Computed values

formula & space group & case & functional & remark & surface energy [J/m²] \\
\hline
TaBeB (0001) surface & No. 194 & - & DFT-r2SCAN & - & 3.97 \\
Ti$_{3}$SnO$_{8}$ (010) surface & No. 71 & - & DFT-r2SCAN & - & 0.70 \\
hexagonal TmFe₂Al & P6₃/mmc & (11-24) facet & DFT-r2SCAN & - & 1.75 \\
La$_{2}$Pd$_{4}$Al$_{3}$ (131) surface & No. 64 & - & DFT-r2SCAN & - & 1.13 \\
YCo$_{2}$Ge$_{2}$ (103) surface & No. 139 & - & DFT-r2SCAN & - & 1.29 \\
Cu$_{2}$ZrSn (10$\bar{1}$1) surface & No. 194 & - & DFT-PBEsol & - & 1.65 \\
SrB$_{4}$Se$_{7}$ (100) surface & No. 31 & - & DFT-r2SCAN & - & 0.48 \\
Ra3GeO5 & I4/mcm & (301) surface & DFT-r2SCAN & may be polar & 0.81 \\
TiW$_{2}$O$_{8}$ (10$\bar{4}$) surface & No. 13 & - & DFT-r2SCAN & - & 0.44 \\
AgHg$_{2}$BSe$_{4}$ (101) surface & No. 121 & - & r2SCAN+rVV10 & perhaps lowered by a distortion & 0.36 \\
Sc$_{3}$InN$_{2}$ (0001) surface & No. 194 & - & r2SCAN+rVV10 & - & 1.85 \\
Y$_{15}$Au$_{16}$Sb (110) surface & No. 225 & - & DFT-r2SCAN & - & 1.02 \\
HfTi3 & P6/mmm & (0001) surface & r2SCAN+rVV10 & - & 2.38 \\
A15 V$_{3}$Pd (111) surface & No. 223 & - & DFT-r2SCAN & - & 2.54 \\
Ta$_{4}$Cu$_{3}$ (10$\bar{1}$3) surface & No. 191 & - & DFT-r2SCAN & - & 2.48 \\
HfTi$_{3}$C$_{2}$ (10$\bar{1}$1) surface & No. 164 & - & DFT-r2SCAN & - & 2.02 \\